Computed values

When holes in Sr3O(CO4) (I4/mcm) is calculated with HSE06 + SOC, the thermopower at 600 K for a doping level of 1e+18 cm⁻³ is 711 uV/K, the thermopower at 600 K for a doping level of 1e+19 cm⁻³ is 513 uV/K, the thermopower at 600 K for a doping level of 1e+20 cm⁻³ is 322 uV/K and the thermopower at 600 K for a doping level of 1e+21 cm⁻³ is 167 uV/K.